Calculated properties

## alpha-Al2O3 (R-3c), Ca atom occupying an Al lattice site complexed with a Ge atom occupying an Al lattice site, charge +1, spin 1/2, about C1 symmetry, nucleus: Al with 6 O at 1.84 to 1.98 Å, 1.87 Å from the atom with the most spin
r²SCAN on HSE06 geometries results
remark: the isotropic part lacks core polarization
a_iso(²⁷Al): -11.3 MHz
axial part b of the aluminum-27 hyperfine interaction (A∥ = A_iso + 2b): 0.65 MHz

## wurtzite AlN (P63mc), Li atom occupying an Al lattice site complexed with a vacant N site, charge 0, spin 1/2, about Cs symmetry, nucleus: Al with 4 N at 1.88 to 1.91 Å, 3.0 Å from the atom with the most spin, mean of 2 alike
PBEsol on HSE06 geometries results
remark: the isotropic part lacks core polarization
a_iso(²⁷Al): 7.75 MHz
axial part b of the aluminum-27 hyperfine interaction (A∥ = A_iso + 2b): 0.49 MHz